Simulation summary

molybdenum sulfide selenide (P-3m1), neutral Mo on the S site, +3.6% biaxial epitaxial strain on (0001) (ordered-phase indexing), 24-atom simulation cell | DFT-LDA | total spin magnetic moment of the cell: 1.982 μ_B | max. atomic spin moment ms: 1.049 μ_B
MgZn5O6 (P3m1), N replacing O (site 3 of 6), 16.7% N-doped | r2SCAN+D3(BJ) | total spin magnetic moment of the cell: 0.989 μ_B | max. atomic spin moment ms: 0.653 μ_B
4H-gallium selenide, Fe replacing Ga (site 1 of 4), 4.17% Fe-doped | DFT-LDA (remark: doubtful: the moment doesn't fit the electron count, so bands are partly filled on this k-mesh) | total spin magnetic moment of the cell: 4.125 μ_B | max. atomic spin moment ms: 3.449 μ_B
ordered NaMgSb0.5As0.5 (Pmma), Te replacing Sb, sublattice concentration 1/4 | r2SCAN meta-GGA (remark: doubtful: the moment doesn't fit the electron count, so bands are partly filled on this k-mesh) | total spin magnetic moment of the cell: 0.570 μ_B | max. atomic spin moment ms: 0.011 μ_B
ScGaAl2N4 (Pm), O substituting for N (next to 1 Al, 2 Ga and 1 Sc), under +1.6% of biaxial strain in the (001) plane ({10-10} on the underlying hexagonal axes), 25% O | DFT-LDA (remark: doubtful) | total spin magnetic moment of the cell: 0.000 μ_B | max. atomic spin moment ms: 0.000 μ_B
silicon carbide (R3m), Bi replacing Si, +2% biaxial strain in the (111) plane, 1/16 doping | DFT (PBE) (remark: doubtful) | total spin magnetic moment of the cell: 0.026 μ_B | max. atomic spin moment ms: 0.001 μ_B
4H-cadmium iodide, S replacing I (site 1 of 2), sublattice concentration 1/16 | PBE+D3(BJ) (remark: doubtful) | total spin magnetic moment of the cell: 1.001 μ_B
Ge3N4 (I-43d), Bi substituting for Ge, 1 in 12 | DFT (PBE) (remark: doubtful: the moment doesn't fit the electron count, so bands are partly filled on this k-mesh) | total spin magnetic moment of the cell: 0.777 μ_B | max. atomic spin moment ms: 0.109 μ_B
GeSi2N4 (P21/m), O replacing N (site 2 of 4), sublattice concentration 1/16 | DFT (PBEsol) | total spin magnetic moment of the cell: 1 μ_B | max. atomic spin moment ms: 0.121 μ_B
In2GaAsSb2 (P3m1), Pb substituting for In (next to 4 Sb), 25% Pb | PBE+D3(BJ) (remark: doubtful) | total spin magnetic moment of the cell: 0.139 μ_B | max. atomic spin moment ms: 0.019 μ_B
Sn2SiGe3 (P3m1), neutral Si-site vacancy (next to 4 Sn), 36-atom simulation cell | AM05 (remark: doubtful) | total spin magnetic moment of the cell: 0.222 μ_B | max. atomic spin moment ms: 0.032 μ_B
SiS2-type beryllium chloride, Te replacing Cl, 25% Te-doped | DFT-LDA | total spin magnetic moment of the cell: 1 μ_B | max. atomic spin moment ms: 0.371 μ_B
GaAl2N3 (Cm), Hg replacing Al (site 4 of 4), sublattice concentration 1/12 | DFT (PBEsol) | total spin magnetic moment of the cell: 0.995 μ_B | max. atomic spin moment ms: 0.170 μ_B
ordered Mg0.5Cd0.5Te (P-4m2), Bi replacing Mg, sublattice concentration 1/8 | TPSS (remark: doubtful) | total spin magnetic moment of the cell: 0.926 μ_B
delafossite PtCoO2, Cu replacing Co, 25% Cu-doped | r2SCAN meta-GGA (remark: doubtful) | total spin magnetic moment of the cell: 1.674 μ_B
beta-Y2Si2O7 (C2/m), Ga substituting for Si, 25% Ga | DFT-LDA | total spin magnetic moment of the cell: 0.998 μ_B | max. atomic spin moment ms: 0.388 μ_B
cubic potassium tantalate, neutral Ta-site vacancy, 35-atom simulation cell | DFT (PBEsol) | total spin magnetic moment of the cell: 5 μ_B | max. atomic spin moment ms: 0.421 μ_B
RbLuOS (R3m), neutral Rb self-interstitial, 28-atom simulation cell | PBE+D3(BJ) (remark: doubtful) | total spin magnetic moment of the cell: 0.155 μ_B | max. atomic spin moment ms: 0.028 μ_B
nickel oxide (R-3m), Fe replacing Ni, sublattice concentration 1/14 | PBE+U | total spin magnetic moment of the cell: 2 μ_B | max. atomic spin moment ms: 3.519 μ_B
ferroelectric LiNbO3 (R3c), neutral Li-on-Nb antisite, 40-atom cell | DFT (PBEsol) | total spin magnetic moment of the cell: 4 μ_B | max. atomic spin moment ms: 0.547 μ_B
InAl5N6 (P31m), Zn replacing Al (site 1 of 2), sublattice concentration 1/15 | DFT (PBE) | total spin magnetic moment of the cell: 0.951 μ_B | max. atomic spin moment ms: 0.179 μ_B
ordered ZnS0.6Se0.4 (R3m), Ga replacing Zn (site 4 of 5), 6.67% Ga-doped | DFT (PBEsol) (remark: doubtful: the moment doesn't fit the electron count, so bands are partly filled on this k-mesh) | total spin magnetic moment of the cell: 0.875 μ_B | max. atomic spin moment ms: 0.212 μ_B
MgZnO2 (P3m1), N substituting for O (next to 1 Mg and 3 Zn), 8.33% N | revTPSS | total spin magnetic moment of the cell: 1 μ_B | max. atomic spin moment ms: 0.465 μ_B
ordered W0.5Mo0.5Se2 (P-6m2), neutral Mo on the Se site (next to 3 W), 24-atom simulation cell | vdW-DF-cx | total spin magnetic moment of the cell: 2 μ_B | max. atomic spin moment ms: 1.556 μ_B
TiMoN2 (P3m1), O substituting for N (site 2 of 4), 25% O | DFT (PBE) (remark: doubtful) | total spin magnetic moment of the cell: 0.000 μ_B
rutile tin dioxide, N replacing O, biaxial ε∥ = +3% on (001), 25% N | r2SCAN meta-GGA | total spin magnetic moment of the cell: 1 μ_B | max. atomic spin moment ms: 0.620 μ_B
Bi2Sb2SeS3Te2, neutral Te vacancy (next to 2 Bi and 4 Sb) in a sheet, 20-atom cell | DFT (PBE) (remark: doubtful) | total spin magnetic moment of the cell: 0.220 μ_B | max. atomic spin moment ms: 0.046 μ_B
rutile-type silica, P replacing O, sublattice concentration 1/16 | LAK | total spin magnetic moment of the cell: 1 μ_B | max. atomic spin moment ms: 0.443 μ_B
ordered Sc0.5Ga0.25Al0.25N (I-4), Pb replacing Sc (site 2 of 2), 25% Pb-doped | DFT (PBEsol) (remark: doubtful) | total spin magnetic moment of the cell: 0.175 μ_B | max. atomic spin moment ms: 0.027 μ_B
magnesium metasilicate (Imm2), Al replacing Si (site 1 of 2), 16.7% Al-doped | B3LYP (remark: doubtful) | total spin magnetic moment of the cell: 0.500 μ_B | max. atomic spin moment ms: 0.085 μ_B
cubic perovskite potassium nickel trifluoride, Bi replacing Ni, sublattice concentration 1/6 | SCAN (remark: doubtful: the moment doesn't fit the electron count, so bands are partly filled on this k-mesh) | total spin magnetic moment of the cell: 1.389 μ_B | max. atomic spin moment ms: 1.655 μ_B
NaAuF4 (I4/mcm), neutral F vacancy, 24-atom cell | DFT (PBEsol) (remark: doubtful) | total spin magnetic moment of the cell: 1 μ_B